Cu2CdSnSe3S (space group Cm) by r2SCAN meta-GGA → volume 23.7 Å³/atom
tetragonal SnGdO (space group P4/nmm) by MACE-MPA-0 (machine-learned potential) → volume 21.4 Å³/atom